Simulation summary

- MgO2 in Pa-3, Ni substituting for Mg, 1 in 16: r2SCAN+rVV10 substitutional energy 3.50 eV